Computed values

- CuInP2S6-type monolayer of AgBiP2Se6 in its polar form, polar form with dipole up, applied vertical field D/ε0, positive upward, atoms fixed: r2SCAN+rVV10 (remark: not checked against measurements) out-of-plane electronic polarizability per area over ε0 (slope of the potential step against the field) 5.57 Å
- Si dopant on the Hf site at the 180° (010) domain wall in orthorhombic Pca2_1 HfO<sub>2</sub>, polar layers in register with the tetragonal pattern kept, +1% biaxial strain normal to the polar axis, 0 charge state, defect at non-polar parent-cell coordinates (0, 0, 0), one defect per 53 Å² wall area, wall motion without O leaving its cation tetrahedron: LDA on r2SCAN+rVV10 geometries (remark: not checked against measurements; may be far too low, as this method favours a form midway through the step) barrier for the same area of wall without the defect 0.255 eV
- amorphous InGaZnO_x (In/Ga/Zn molar ratio 1/1/2), O atom (bonded to 2 Ga and 1 Zn; to 1 Ga and 2 Zn without the defect; 3.23 Å from the defect) at an O vacancy with one H 2.2 Å away (charge -1; as H on metal; the missing O was bonded to 2 Ga and 1 Zn; the metals nearest to the vacant site are Ga at 1.6 Å, Zn at 1.7 Å, Ga at 2.7 Å, Zn at 3.1 Å and Zn at 3.2 Å): HSE06 on r2SCAN geometries (remark: such values missed their lab check; a learned potential made the glass; metals trap two of the electrons, and in HSE06 such forms are almost never as stable as charge +1; includes a lasting rearrangement of the glass) quadrupole coupling C_Q of ¹⁷O 5.78 MHz
- TiC [Fm-3m], In<sub>C</sub> center: optB86b-vdW on r2SCAN geometries (remark: not checked against measurements) solution energy (against bulk In and diamond) 6.09 eV
- monoclinic HfO<sub>2</sub> [P2<sub>1</sub>/c], Nb<sub>Hf</sub>–H<sub>i</sub> complex, charge +1, spin 1/2, about C1 symmetry, nucleus: Hf with 7 O at 2.04 to 2.24 Å, 3.52 Å from the atom with the most spin: PBEsol on HSE06 geometries (remark: hardly checked against measurements for such a metal; the isotropic part lacks core polarization) isotropic ¹⁷⁷Hf hyperfine coupling a 12.7 MHz, axial ¹⁷⁷Hf hyperfine coupling b (A∥ = a + 2b) 0.48 MHz
- free-standing (-111) slab of monoclinic (P21/c) ZrO<sub>2</sub> with 6 cation layers, gallium doping in the outermost cation plane, 2 Ga in place of Zr plus 1 O vacancy per 44 Å², bare surfaces: r2SCAN+rVV10 (remark: not checked against measurements) solution energy (taking up β-Ga2O3 and giving off monoclinic ZrO2) 0.586 eV per Ga, change on doping in the vacuum-level step (face near the dopants minus far face) 0.27 eV
- OH-terminated α-cristobalite SiO<sub>2</sub>(101) with 4.9 single Si-OH groups per nm², band of the symmetric Zr-C stretch of CH bonded to two C and Zr (mixed with the skeletal bend at Zr bonded to five C, two N and O; one mode per cell) at the reacting site after the step O-SiMe3* + ZrCp(NMe2)3 → O-Zr(C5H5)(NMe2)2* + SiMe3(NMe2) (earlier: SiMe3(NMe2) binds at O-H and loses NMe2 as HNMe2), cell area 1.6 nm²: r2SCAN+rVV10 (remark: not checked against measurements; the product may have lower forms; less sure, as it couples to atoms that were held) infrared intensity (per cell, field normal to the surface) 0.4 km/mol
- 4H-SiC [P63mc], N on C's site next to interstitial N, on the hexagonal site of C, net spin 1 μB at charge +1 and 0 μB at charge 0, in a metastable form at charge +1: r2SCAN + one-dimensional multiphonon theory with HSE06 coupling (remark: one charge would lose its carrier to a band; the carrier changes its orbital on the way; from an extrapolated curve; such values missed their lab check badly, and real capture can be far faster) direct multiphonon capture cross-section at 300 K (hole capture at charge 0) 7.2e-18 cm²
- tetragonal TiSrO<sub>3</sub> [I4/mcm], vanadium at the Ti position, charge -1, spin 1, about C1 symmetry, nucleus: Ti with 6 O at 1.85 to 2.04 Å, 3.87 Å from the atom with the most spin: HSE06 (remark: hardly checked against measurements for such a metal; some of the distortion may be the host's own) isotropic ⁴⁷Ti hyperfine coupling a 1.21 MHz, axial ⁴⁷Ti hyperfine coupling b (A∥ = a + 2b) -0.11 MHz
- cubic ZnSe, H<sub>i</sub>–H<sub>i</sub> complex, Q = 0 e, point symmetry -42m (D<sub>2d</sub>): HSE06 at r2SCAN's lattice bond length H-H (at the defect, 64-site cell, one k-point) 0.748 Å
- Mg_5 supported on single-layer h-BN, unreacted adsorbed state: r2SCAN+rVV10 (remark: this method missed its lab check; a larger cell may hold a lower, longer shape) energy of the heaped or upright form less the flat-lying form -0.60 eV
- gaseous IrCl(NH2), name: amidochloroiridium: G0W0@ωB97X-D3(BJ)//ωB97X-D3(BJ) (remark: not checked against measurements; a ground state's spin is unsure) binding energy of occupied level 1 (counted from the highest, with levels of like energy grouped) 8.9 eV, binding energy of occupied level 2 (counted from the highest, with levels of like energy grouped) 8.9 eV, binding energy of occupied level 3 (counted from the highest, with levels of like energy grouped) 9.2 eV, binding energy of occupied level 4 (counted from the highest, with levels of like energy grouped) 9.3 eV, binding energy of occupied level 5 (counted from the highest, with levels of like energy grouped) 9.4 eV, binding energy of occupied level 6 (counted from the highest, with levels of like energy grouped) 10.0 eV
- hydroxylated (0001) surface of α-Al<sub>2</sub>O<sub>3</sub> at a bridging OH coverage of 15.3 nm⁻², band of the skeletal bend at C bonded to three C and Ru (the higher in wavenumber of 2 such; one mode per cell) at the reacting site after the step Ru(dmbd)(CO)3 → Ru(dmbd)(CO)2* + CO (dmbd = 2,3-dimethylbutadiene), cell area 1.4 nm²: PBEsol (remark: such values missed their lab check in r2SCAN+rVV10; the product may have lower forms) harmonic wavenumber 604 cm-1
- amorphous InGaZnO_x (In/Ga/Zn molar ratio 5/1/3), In atom (bonded to 5 O and 1 H; to 6 O without the defect; 1.84 Å from the defect) at an O vacancy holding one H (charge -1; as H on metal; the missing O was bonded to 4 In; nearest metals In at 1.7 Å, In at 1.8 Å, In at 2.2 Å, In at 2.4 Å and Zn at 3.2 Å): r2SCAN (remark: such values missed their lab check, which had only other elements; a learned potential made the glass; it may ionize in a larger cell; metals trap two of the electrons, and in HSE06 such forms are almost never as stable as charge +1) quadrupole coupling C_Q of ¹¹⁵In 227 MHz, field-gradient asymmetry η 0.65
- clean (11-20) surface of AlN, reaction Si2H6(g) → SiH3* + SiH3* (dissociative adsorption; SiH3 goes to the N atom and SiH3 to the Al atom) at two bonded surface atoms (bare Al and bare N), 1.07 nm² supercell: r2SCAN+rVV10 (remark: its k-points omit Γ, so the gap may be too wide) highest occupied level of the slab (before the step, relative to vacuum) -6.06 eV, lowest unoccupied level of the slab (before the step, relative to vacuum) -2.03 eV
- ZnTe (F-43m) with Al on 3.12% of the Zn sites (5.6×10²⁰ cm⁻³), periodic array of neutral dopants, at the undoped r2SCAN+rVV10 lattice, no spin-orbit coupling: LAK on r2SCAN geometries (remark: not checked against measurements) number of free electrons per dopant 1
- diamond-cubic Ge, Hg<sub>Ge</sub> center, at the measured lattice, charge 0, spin 1, about C3v symmetry, nucleus: Ge with 4 Ge at 2.44 to 2.46 Å, 4.01 Å from the atom with the most spin, mean of 6 alike: DD-PBE0 on HSE06 geometries (remark: the ground state is unsure; probably depends on the cell's size; sensitive to the k-mesh) net spin on the atom (in its Voronoi cell) 0.034 electrons
- amorphous InGaZnO_x (In/Ga/Zn molar ratio 1/4/1), O atom (bonded to 2 Ga and 1 Zn; 3.93 Å from the defect) at interstitial H (charge +1; as a hydroxyl; nearest metals Ga at 2.3 Å, Ga at 2.6 Å, In at 2.7 Å, Zn at 3.0 Å and Ga at 3.2 Å): r2SCAN (remark: such values missed their lab check; a learned potential made the glass) quadrupole coupling C_Q of ¹⁷O 5.04 MHz, field-gradient asymmetry η 0.06
- Al<sub>8</sub>SbAs<sub>7</sub> [F-43m], Cl<sub>Sb</sub> center, ordered alloy: r2SCAN with HSE06 band edges (remark: a further charge may be stable) highest stable charge 2 e, lowest stable charge 0.00 e
- a-In-Ga-O (cation ratio In:Ga = 3:1), In atom (bonded to 5 O; to 6 O without the defect; 3.60 Å from the defect) at interstitial H (charge -1; as a hydroxyl; nearest metals In at 2.5 Å, In at 2.5 Å, In at 2.8 Å, In at 3.0 Å and In at 3.3 Å): HSE06 on r2SCAN geometries (remark: such values missed their lab check, which had only other elements; a learned potential made the glass; it may ionize in a larger cell; metals trap two of the electrons, and in HSE06 such forms are almost never as stable as charge +1; includes a lasting rearrangement of the glass; the sign means little, as η is near 1) quadrupole coupling C_Q of ¹¹⁵In 148 MHz
- MgO [Fm-3m], B<sub>Mg</sub>–Na<sub>Mg</sub> complex, most favourable atomic arrangement for each defect charge: HSE06 (remark: the supercell may bias an open shell's anisotropy; not checked against measurements) slope of the formation energy with tensile biaxial strain in the (001) plane (charge +1, Fermi level at the valence band top, minimum over orientations) -156 meV/%, slope of the formation energy with tensile biaxial strain in the (001) plane (charge +1, Fermi level at the valence band top, maximum over orientations) -110 meV/%, slope of the formation energy with tensile strain under uniaxial stress along [110] (charge +1, Fermi level at the valence band top, minimum over orientations) -93 meV/%, slope of the formation energy with tensile strain under uniaxial stress along [110] (charge +1, Fermi level at the valence band top, maximum over orientations) -25 meV/%
- a-Ga-Zn-O (cation ratio Ga:Zn = 1:5), O atom (bonded to 4 Zn at 1.97 to 2.09 Å), quenched structure 3, no defects: HSE06 on r2SCAN geometries (remark: such values missed their lab check; a learned potential made the glass) quadrupole coupling C_Q of ¹⁷O 2.46 MHz
- m-HfO<sub>2</sub>(001) on a-SiO<sub>2</sub>, Hf atom (bonded to 5 O at 1.96 to 2.17 Å; 1.9 Å from the defect's centre; 1.7 Å into the monoclinic HfO2 from the interface) at an O vacancy (charge +1; spin moment 1 μB; 0.8 Å into the monoclinic HfO2 from the interface) in a stack: HSE06 ΔSCF (remark: atoms' shifts narrowly missed their lab check; one small model of the interface; the mean of any spin-split line; the frozen core made Hf's shifts 21% too large in test molecules) core-level Hf 4f binding-energy shift (relative to the same atom without the defect) 0.55 eV
- rutile TiO2 [P42/mnm], Au on Ti's site, net spin 0 μB at charge +1 and 1 μB at charge 0: HSE06 (remark: one charge is never the lowest (negative U); depends on the cell's size; a lower state was found; such values missed their lab check) relaxation energy (charge +1, from the geometry of charge 0) 1.07 eV, Huang Rhys factor (charge +1, from the geometry of charge 0) 21, effective phonon energy (charge +1, along the +1/0 configuration coordinate) 44 meV, relaxation energy (charge 0, from the geometry of charge +1) 1.07 eV, Huang Rhys factor (charge 0, from the geometry of charge +1) 22, effective phonon energy (charge 0, along the +1/0 configuration coordinate) 43 meV
- TiN [Fm-3m], Ca<sub>Ti</sub> center: PBEsol on r2SCAN geometries (remark: not checked against measurements) solution energy (against bulk Ca and bulk Ti) 2.40 eV
- thermal ALD of Cu on the (111) face of Cu from [Cu(iPr-amd)]2 (first half-cycle) and O<sub>3</sub> (second half-cycle), doses: 10 Pa for 2 s then 100 Pa for 10 s, with 5 s purges, iPr-amd: N,N'-diisopropylacetamidinate: a mean-field microkinetic model on rev-vdW-DF2 (worse than guessing on published processes) (remark: this model missed its lab check; the growth of metal is probably false, as such processes give oxides; the precursor already loosens a ligand as it lands; the model has no sink for the precursor's carbon, so any that stays limits growth; saturation is unsure, as dense layers rebuild the surface; no growth of Cu, with solid CuO favoured; that may be false, as this functional puts deposition too far uphill) net Cu growth per cycle (100 °C) 0.00 atoms/nm²
- amorphous InGaZnO_x (In/Ga/Zn molar ratio 1/1/4), O vacancy with one H 2.3 Å away (charge 0; as H on metal; the missing O was bonded to 1 In and 3 Zn; the metals nearest to the vacant site are Zn at 1.7 Å, Zn at 1.8 Å, Zn at 1.8 Å, In at 2.3 Å and Ga at 3.6 Å): HSE06 (remark: not checked against measurements; a learned potential made the glass; it may ionize in a larger cell) energy relative to the mean of the two neighbouring charge states (positive if this form is never stable) 0.59 eV
- (10-10) LaCl<sub>3</sub>, ligand transfer Cl* + HI → I* + HCl, which hands I to a top La atom (originally bonded to 8 Cl), 1.96 nm² surface cell: r2SCAN+rVV10 (remark: the saddle covers only part of the step; the saddle may be that of another motion) I-La distance at the transition state (a bond that the reaction forms) 3.22 Å, H-Cl distance at the transition state (a bond that the reaction forms) 1.55 Å, H-I distance at the transition state (a bond that the reaction breaks) 1.90 Å, Cl-La distance at the transition state (a bond that the reaction breaks, shortest of 3) 2.83 Å, Cl-La distance at the transition state (a bond that the reaction breaks, longest of 3) 4.53 Å, lower bound on the transition state's imaginary frequency 29 cm-1
- zircon (ZrSiO<sub>4</sub>), N<sub>O</sub>–P<sub>Si</sub> complex, charge -1, spin 1/2, about C1 symmetry, nucleus: P with 3 O at 1.55 to 1.57 Å and 1 N at 1.56 Å, part of the defect, 3.68 Å from the atom with the most spin: PBEsol on HSE06 geometries (remark: this charge is never the stable one) net spin on the atom (in its Voronoi cell) 0.008 electrons
- Pt [Fm-3m], suspended (111)-oriented film, 0.68 nm in thickness,, slab of 3 atomic layers, ordered H adlayer (7.5 atoms/nm²) on the top surface: r2SCAN on rescaled PBEsol geometries (remark: this method missed its lab check on elements' work functions) work function (mean of the top and bottom faces) 5.76 eV
- thermal ALD of Mo on Mo(111) from MoO2(acac)2, then H2, doses: 10 Pa for 2 s then 100 Pa for 10 s, with 5 s purges, acac: acetylacetonate: a mean-field microkinetic model on r2SCAN+rVV10//rev-vdW-DF2 (worse than guessing on published processes) (remark: this model missed its lab check; the precursor already loosens a ligand as it lands; the model has no sink for the precursor's carbon, so any that stays limits growth; no growth of Mo, with solid C favoured; that may be false, as this functional puts deposition too far uphill) net Mo growth per cycle (100 °C) 0.00 atoms/nm²
- the reaction Ir(C2H4)2(acac)* + O* → Ir(C2H4)2* + CH3C(O)2CHC(CH3)O* on Ir(100), acac: acetylacetonate: harmonic transition-state theory on rev-vdW-DF2 (remark: this method missed its lab check on barriers; a bond is so stretched that an adsorbate may be little more than its pieces; the path may rise further; only an estimate, as no saddle converged) log10 of the backward rate constant in s⁻¹ (300 °C, per site at unit coverages) -1.7